DFT results

At the PBEsol level, monoclinic Ca2GeN2Rh2Si in P2_1/m (2/2 superlattice) shows an electronic density of states near the Fermi level (within about 0.4 eV) of 0.210 states/eV per atom.

At the PBEsol level, monoclinic CoPdPt6Si4 in Pm shows an electronic density of states near the Fermi level (within about 0.4 eV) of 0.345 states/eV per atom.

At the AM05 level, LuNi2Sb in P63/mmc shows an electronic density of states near the Fermi level (within about 0.4 eV) of 0.598 states/eV per atom.

At the LDA level, Sc2AsSb in R-3m shows an electronic density of states near the Fermi level (within about 0.4 eV) of 0.223 states/eV per atom.

At the MN15-L level, tetragonal GePt4Si2SnSr2 in P-4m2 (1/1 superlattice) (remark: doubtful: the cells may differ in a second way, such as a distortion that only some of them made, so their differences needn't come from the stated change) shows an electronic density of states near the Fermi level (within about 0.4 eV) of 0.432 states/eV per atom.

According to TPSS, NbS in P-6m2 has an electronic density of states near the Fermi level (within about 0.4 eV) of 0.608 states/eV per atom.

According to PBEsol, monoclinic AgInSSe in Pm (1/1 superlattice) has an electronic density of states near the Fermi level (within about 0.4 eV) of 0.179 states/eV per atom.

According to SCAN, AgCuAuInBi2 in Pmm2 (1 + 1 superlattice) has an electronic density of states near the Fermi level (within about 0.4 eV) of 0.348 states/eV per atom.

At the vdW-DF-cx level, trigonal SSeV in P-3m1 (4/4 superlattice) shows an electronic density of states near the Fermi level (within about 0.4 eV) of 0.609 states/eV per atom, a spin polarization P close to the Fermi level of 6.79 % and a largest atomic spin magnetic moment of 0.607 Bohr magnetons.

According to TM, orthorhombic NiPtRuV in Pmmm has an electronic density of states near the Fermi level (within about 0.4 eV) of 0.961 states/eV per atom.

According to HSE12s, Hf6PtPd in Pm-3 has an electronic density of states near the Fermi level (within about 0.4 eV) of 0.862 states/eV per atom.

According to HISS+SOC, tetragonal Ru3Ta2Ti2W in P4mm (2/2 superlattice) has an electronic density of states near the Fermi level (within about 0.4 eV) of 0.247 states/eV per atom.

According to PBEsol, A15 vanadium-gallium in Pm-3n has an electronic density of states near the Fermi level (within about 0.4 eV) of 1.482 states/eV per atom.

At the AM05 level, tetragonal CoFeTa4 in I422 shows an electronic density of states near the Fermi level (within about 0.4 eV) of 1.052 states/eV per atom.

According to SOGGA, La2AuZnSiGe in P-6m2 (1 + 1 superlattice) has an electronic density of states near the Fermi level (within about 0.4 eV) of 0.672 states/eV per atom.

At the LDA level, tetragonal PdPtSi in P4/nmm (1/1 superlattice) shows an electronic density of states near the Fermi level (within about 0.4 eV) of 0.329 states/eV per atom.